DFT results

Task: estimate the MS2 result for B2 ScMg in Pm-3m.
Answer: DOS near EF (about ±0.2 eV) 1.050 states/eV per atom and average vF 3.704 10⁵ m/s

Q: What does MS2 give for trigonal cobalt nickel silicide Co2NiSi6 in P-3m1?
A: The DOS near EF (about ±0.2 eV) is 0.222 states/eV per atom.

Task: estimate the DFT (PBEsol) result for monoclinic cobalt silver aluminum arsenide CoAgAlAs in Pm.
Answer: DOS near EF (about ±0.2 eV) 0.579 states/eV per atom

Task: estimate the PBE+D3 result for orthorhombic AuLiAsCl in Pmmn (remark: doubtful: the k-mesh, or the interpolation on it, may be too coarse).
Answer: DOS near EF (about ±0.2 eV) 0.163 states/eV per atom